r2SCAN+rVV10 gives B<sub>12</sub>CdH<sub>12</sub> (Cc) a field gradient Vzz (Cd) of 9.80 ×10²¹ V/m² and a field gradient's asymmetry (Cd) of 0.16.

r²SCAN predicts that Cu<sub>3</sub>Se<sub>2</sub>Te<sub>2</sub>Ti (Cmm2) has a wavelength (dip in reflectance) of 420 nm and a reflectance (dip in reflectance) of 28 %.

r²SCAN predicts that InTa<sub>3</sub> (P4/mmm) has a colour CIELAB (L*) of 76, a colour CIELAB (a*) of 4, a colour CIELAB (b*) of -1 and a colour CIELAB (C*) of 4.

r²SCAN predicts that the 119Sn Mössbauer spectrum of TbPtSn (P-62m) has an isomer shift against CaSnO3 or SnO2 (Sn) of 1.63 mm/s, a quadrupole splitting (Sn) of -0.65 mm/s, a field gradient Vzz (Sn) of 7.55 ×10²¹ V/m² and a field gradient's asymmetry (Sn) of 0.53.

r2SCAN shifted to the HSE06 gap gives B<sub>4</sub>DyW (Pbam) a refractive index at long wavelengths of 5.38, an electronic permittivity of 28.9, a refractive index at 589 nm of 3.80, a birefringence at long wavelengths of 0.466, a birefringence at 589 nm of 0.538 and an onset of direct absorption at 1 per μm of 0.57 eV.

r²SCAN gives α-GdKO<sub>8</sub>W<sub>2</sub> a hole mass (at 2° from c) of 3.5 m_e, a hole mass (at 2° from the normal to the bc plane) of 6.4 m_e and a hole mass (along b) of 30 m_e.

r2SCAN+rVV10 gives Au<sub>2</sub>BiCa<sub>2</sub> (Cmmm) an electrons per atom (filled shells, Au 5d) of 9.8, a band centre from the Fermi level (filled shells, Au 5d) of -4.79 eV, an electrons per atom (filled shells, Bi 6s) of 1.9, a band centre from the Fermi level (filled shells, Bi 6s) of -10.99 eV, an electrons per atom (filled shells, Bi 6p) of 4.2 and a band centre from the Fermi level (filled shells, Bi 6p) of -2.46 eV.

HSE06 predicts that Cu<sub>2</sub>O<sub>4</sub>Zn (Pbcm) has a computed band gap of 1.71 eV.

r2SCAN+rVV10 gives Cs<sub>2</sub>CuRb<sub>3</sub>Sb<sub>2</sub> (R-3m) a distance to the next valence band of 0.00 eV.

r²SCAN gives BaAuIn2Si (I4mm) a volume of 25.2 Å³/atom.

r²SCAN gives P<sub>2</sub>Pr (P2<sub>1</sub>/c) a nearest neighbours (P–P) of 2.21 Å and a nearest neighbours (Pr–P) of 2.94 Å.

r2SCAN+U gives CuF<sub>6</sub>NaPd (P4<sub>2</sub>nm) an electrons per atom (filled shells, Cu 3d) of 9.1, a band centre from the valence band top (filled shells, Cu 3d) of -3.79 eV, an electrons per atom (filled shells, Pd 4d) of 7.9, a band centre from the valence band top (filled shells, Pd 4d) of -2.99 eV, an electrons per atom (filled shells, F 2p) of 5.6 and a band centre from the valence band top (filled shells, F 2p) of -3.86 eV.

r2SCAN shifted to the HSE06 gap gives CaIn<sub>4</sub>MgS<sub>8</sub> (R3m) a refractive index at 589 nm (across c) of 2.67 and a refractive index at 589 nm (along c) of 2.65.

r²SCAN predicts that Ni<sub>7</sub>P<sub>4</sub>Ti<sub>3</sub> (C2/m) has a mean interband ε2 from 800 to 2500 nm of 35.

r²SCAN predicts that LaO<sub>4</sub>Rb<sub>2</sub>Sm (P2/m) has a volume of 19.0 Å³/atom.

r²SCAN gives As<sub>2</sub>Mn<sub>3</sub> (Cmc2<sub>1</sub>) an elastic constant (C44) of 29.2 GPa, an elastic constant (C55) of 30.7 GPa and an elastic constant (C66) of 29.3 GPa.

HSE06 gives CuPt<sub>6</sub>Rh (P4/mmm) a computed band gap of 0.00 eV.

r²SCAN predicts that B<sub>6</sub>Ir<sub>9</sub>Y<sub>2</sub> (P6/mmm) has a states at Fermi level with spin-orbit coupling of 0.18 per eV per atom and a cohesive energy with spin-orbit coupling of 6.68 eV/atom.

r2SCAN+U gives NiPt3O6 (Cmmm) an electron density of states mass of 2.2 m_e, an effective density of conduction states at 300 K of 8.1e+19 per cm³, a distance to the next conduction band of its spin of 0.12 eV, a hole mass of 0.80 m_e, a hole density of states mass of 6.6 m_e and an effective density of valence states at 300 K of 4.2e+20 per cm³.

r²SCAN predicts that Ga<sub>2</sub>InLa (P4/mmm) has a nearest neighbours (In–Ga) of 3.20 Å and a nearest neighbours (La–Ga) of 3.20 Å.

r²SCAN gives Sr2Pt3AuAs4 (P-4m2) a states at the Fermi level per eV per atom of its element (Sr 4d) of 0.18, a states at the Fermi level per eV per atom of its element (Pt 5d) of 0.28, a states at the Fermi level per eV per atom of its element (Au 5d) of 0.12, a states at the Fermi level per eV per atom of its element (As 4s) of 0.045 and a states at the Fermi level per eV per atom of its element (As 4p) of 0.31.

r²SCAN predicts that Sc4Mg (I4/mmm) has a shear modulus of 31.9 GPa, a Young's modulus of 79.7 GPa, a Poisson ratio of 0.25, a density of 2.75 g/cm³, a hydrostatic bulk modulus of 52.9 GPa and a universal anisotropy index of 2.4.

r²SCAN gives Au<sub>4</sub>CuMgZn<sub>2</sub> (R-3m) a bulk modulus of 127 GPa.

r2SCAN+rVV10 predicts that FeMnNiS<sub>3</sub> (P2<sub>1</sub>/m) has a mean Bader basin volume (Ni) of 11.1 Å³, a mean Bader basin volume (Mn) of 10.4 Å³, a mean Bader basin volume (Fe) of 11.2 Å³ and a mean Bader basin volume (S) of 23.7 Å³.